## CaCrH5 [Pnma]
r²SCAN results
Ca-site V_zz: 0.86 ×10²¹ V/m²
EFG asymmetry (Ca): 0.05
magnitude of C_Q(Ca): 0.850 MHz
highest Ca NQR frequency: 0.182 MHz
Cr-site V_zz: -1.95 ×10²¹ V/m²
EFG asymmetry (Cr): 0.93

## Ba2SmReO6 [Fm-3m]
r²SCAN results
Ba-site V_zz: -0.06 ×10²¹ V/m²
EFG asymmetry (Ba): 0.00
magnitude of C_Q(Ba): 0.370 MHz
highest Ba NQR frequency: 0.185 MHz
O-site V_zz: 1.64 ×10²¹ V/m²
EFG asymmetry (O): 0.12

## YSc2Au4In [R-3m]
r²SCAN results
In-site V_zz: -0.28 ×10²¹ V/m²
EFG asymmetry (In): 0.00
magnitude of C_Q(In): 5.15 MHz
highest In NQR frequency: 0.858 MHz

## UCuSb2 [P21/m]
r²SCAN results
Cu-site V_zz: -0.63 ×10²¹ V/m²
EFG asymmetry (Cu): 0.49
magnitude of C_Q(Cu): 3.37 MHz
highest Cu NQR frequency: 1.75 MHz

## Ca4Pt [I41/amd]
r²SCAN results
Ca-site V_zz: -2.30 ×10²¹ V/m²
EFG asymmetry (Ca): 0.42
magnitude of C_Q(Ca): 2.27 MHz
highest Ca NQR frequency: 0.478 MHz

## Ba3AgPuS6 [R-3c]
r2SCAN+rVV10 results
S-site V_zz: 1.99 ×10²¹ V/m²
EFG asymmetry (S): 0.64
magnitude of C_Q(S): 3.34 MHz
highest S NQR frequency: 1.78 MHz

## BiB2O4(OH) [P31]
r²SCAN results
Bi-site V_zz: -32.5 ×10²¹ V/m²
EFG asymmetry (Bi): 0.50
magnitude of C_Q(Bi): 331 MHz
highest Bi NQR frequency: 54.1 MHz
H-site V_zz: 3.65 ×10²¹ V/m²
EFG asymmetry (H): 0.09

## YIn4Cl7 [C2/m]
r2SCAN+rVV10 results
Y-site V_zz: 5.06 ×10²¹ V/m²
EFG asymmetry (Y): 0.79